First-principles data

Compound  Symmetry  Case  Method  Remark  Result
monoclinic hafnia  P2_1/c  point defect Sr_Hf, μ_tot(q = +2) = 2 μB, μ_tot(q = +1) = 1 μB, q = +2 in a metastable atomic configuration  HISS  the host itself traps this carrier about as well; this method missed its lab check  transition level above valence band (+2/+1) 0.77 eV; transition level below conduction band (+2/+1) 5.81 eV
aqueous species TiO(H2PO4)(H2O)4⁺  -  distorted octahedral, singlet, ligand bound by 1 phosphoryl O, protonated at phosphoryl O ×2; ligand, in any protonation state: phosphate  ωB97M-V/SMD//B3LYP-D4 with no outer waters  -  intrinsic atomic orbital charge on Ti 1.44 e; intrinsic atomic orbital charge on the H2PO4 ligand -0.64 e; mean intrinsic atomic orbital charge per water ligand 0.19 e; intrinsic atomic orbital charge on the oxo ligand -0.57 e; intrinsic atomic orbital charge on the most positive H 0.456 e
aqueous equilibrium [MoO(O2)2(OH)]⁻ + H2O2 ⇌ [MoO(HO2)(O2)2(H2O)]⁻  -  ligand, in any protonation state: peroxide  LC-ωPBE-D3(BJ)/SMD//B3LYP-D4 with no outer waters  not checked against measurements, and ωB97M-V/SMD's mean absolute error on binding constants is 8.1 log units  log10 of the equilibrium constant at 25 °C -2.4
an isolated pair of neutral N and Ba atoms  -  lowest electronic state found, head-on collision, by centre-of-mass energy  scalar-relativistic CCSD(T)  not checked against measurements  distance of closest approach (at 1000 eV) 0.4605 Å